Calculated properties

formula, space group, system, functional, remark, result
CaRu2As2, I4/mmm, "(100) surface, 6.2 Å film", GGA-PBEsol, -, surface energy 1.65 J/m2
CsK3NiO4, Cm, -, optPBE-vdW, doubtful: it includes the strain energy of another functional's geometry, energy of mixing from Cs4NiO4 and K4NiO4 in the C2/m structure 14.82 meV/atom